Computed values

Crystal & Space group & Case & Method & Result \\
\hline
Ti8Al4CN3 & P-3m1 & +2% biaxial strain in the (0001) plane, other dimensions held & DFT (PBEsol) & density of states within about 0.4 eV of the Fermi energy 0.462 states/eV per atom; strain energy 11.71 meV/atom; average in-plane stress (tensile positive) 6.987 GPa \\
Sn2GeSiO8 & P2, No. 3 & - & r2SCAN meta-GGA & cell parameter a 4.506 angstrom; b-axis length 5.445 angstrom; c 4.908 angstrom; ρ 6.436 g/cm3; average nearest-neighbor distance ⟨dNN⟩ 1.847 angstrom; conventional-cell β 93.02 deg \\